r2SCAN+rVV10 with its own Born charges and ε∞ gives perovskite SrTiO3 with 1 Zn for Sr in 4 formula units (stress-free, space group Pm, pseudocubic axes a ≤ b ≤ c, single domain at 0 K and fixed strain) (remark: this method missed its lab check; the cell is polar, so this may be a frozen ferroelectric's response; omits the quantum motion that keeps real SrTiO3 non-polar) a static dielectric constant along a of 59.1, a total (electronic + ionic) dielectric constant along b of 92.3 and a c-axis static κ of 22.3. DFT-PBEsol gives the Ruddlesden–Popper (RP) compound Ba4Hf3O10 (stress-free, space group I4/mmm, the ideal Ruddlesden-Popper cell's axes a ≤ b, single domain at 0 K and fixed strain) (remark: its symmetry isn't settled) a static dielectric constant along a of 42.1, a total (electronic + ionic) dielectric constant along b of 42.1 and a c-axis static κ of 26.5. DFT-PBEsol predicts that ZnO in the rock-salt structure (stress-free, space group Fm-3m, pseudocubic axes a ≤ b ≤ c, single domain at 0 K and fixed strain) (remark: this method missed its lab check; the relaxation didn't fully converge; the gap is narrow, which makes responses unsure) has a static dielectric constant along a of 26.1, a total (electronic + ionic) dielectric constant along b of 26.1 and a c-axis static κ of 26.1. r2SCAN+rVV10 with its own Born charges and ε∞ gives rutile-type TiO2 (coherent (001) film at +3% biaxial strain, one I-4 domain, ideal rutile axes chosen so that a ≤ b, 0 K, strain held constant) (remark: this method missed its lab check; undoped rutile TiO2 comes out much too soft) a static dielectric constant along a of 107, a total (electronic + ionic) dielectric constant along b of 107 and a c-axis static κ of 187. r2SCAN+rVV10 with PBEsol's Born charges and ε∞ gives perovskite-structured SrZrO3 (single-domain Pnma phase at 0 K, lattice fixed at its stress-free parameters, a ≤ b ≤ c in pseudocubic notation) a static dielectric constant along a of 35.8, a total (electronic + ionic) dielectric constant along b of 33.7 and a c-axis static κ of 33.7. DFT-PBEsol predicts that the Ruddlesden–Popper (RP) compound Ca2ZrO4 (stress-free, space group Pbca, the ideal Ruddlesden-Popper cell's axes a ≤ b, single domain at 0 K and fixed strain) has a static dielectric constant along a of 24.7, a total (electronic + ionic) dielectric constant along b of 24.7 and a c-axis static κ of 15.7. r2SCAN+rVV10 with PBEsol's Born charges and ε∞ gives perovskite BiScO3 (stress-free, space group R3c, pseudocubic axes a ≤ b ≤ c, single domain at 0 K and fixed strain) (remark: not checked against measurements; the cell is polar, so this may be a frozen ferroelectric's response) a static dielectric constant along a of 42.4, a total (electronic + ionic) dielectric constant along b of 42.4 and a c-axis static κ of 42.8. DFT-PBEsol predicts that the Ruddlesden–Popper (RP) compound Sr3Zr2O7 (stress-free, space group Cmc21, the ideal Ruddlesden-Popper cell's axes a ≤ b, single domain at 0 K and fixed strain) (remark: not checked against measurements) has a static dielectric constant along a of 32.5, a total (electronic + ionic) dielectric constant along b of 32.5 and a c-axis static κ of 19.1. r2SCAN+rVV10 with its own Born charges and ε∞ gives perovskite SrSnO3 ((110) film at 0% biaxial strain, space group Pnma, pseudocubic axes a ≤ b, single domain at 0 K and fixed strain) (remark: not checked against measurements; functionals give different space groups) a static dielectric constant along a of 16.7, a total (electronic + ionic) dielectric constant along b of 15.7 and a c-axis static κ of 15.0. DFT-PBEsol predicts that perovskite CaZrO3 (stress-free, space group Pnma, pseudocubic axes a ≤ b ≤ c, single domain at 0 K and fixed strain) has a static dielectric constant along a of 56.7, a total (electronic + ionic) dielectric constant along b of 31.6 and a c-axis static κ of 31.6. r2SCAN+rVV10 with PBEsol's Born charges and ε∞ gives the Ruddlesden–Popper (RP) compound Sr4Hf3O10 (stress-free, space group P21/c, the ideal Ruddlesden-Popper cell's axes a ≤ b, single domain at 0 K and fixed strain) (remark: the Ruddlesden-Popper cell can't hold tilts that may lower it) a static dielectric constant along a of 28.0, a total (electronic + ionic) dielectric constant along b of 28.0 and a c-axis static κ of 18.9. DFT (LDA) predicts that Ruddlesden-Popper Ca4Zr3O10 (stress-free, space group P21/c, the ideal Ruddlesden-Popper cell's axes a ≤ b, single domain at 0 K and fixed strain) (remark: the Ruddlesden-Popper cell can't hold tilts that may lower it) has a static dielectric constant along a of 25.6, a total (electronic + ionic) dielectric constant along b of 25.6 and a c-axis static κ of 23.7. r2SCAN+rVV10 with its own Born charges and ε∞ predicts that CaO in the rock-salt structure (stress-free, space group Fm-3m, pseudocubic axes a ≤ b ≤ c, single domain at 0 K and fixed strain) has a static dielectric constant along a of 13.4, a total (electronic + ionic) dielectric constant along b of 13.4 and a c-axis static κ of 13.4. DFT (LDA) predicts that the Ruddlesden–Popper (RP) compound Ca2SnO4 (stress-free, space group Pbca, the ideal Ruddlesden-Popper cell's axes a ≤ b, single domain at 0 K and fixed strain) has a static dielectric constant along a of 13.2, a total (electronic + ionic) dielectric constant along b of 13.2 and a c-axis static κ of 11.6.